First-principles data

| Crystal | Symmetry | Method | Result |
|---|---|---|---|
| Hf2Sn2S5O3 | Cm | DFT-r2SCAN | average bond length from O to its 3 closest atoms 2.183 Å; average bond length from S to its 3 closest atoms 2.544 Å |
| WMo2VO8 | Cm | PBE+D3(BJ) | average bond length from O to its 3 closest atoms 2.012 Å |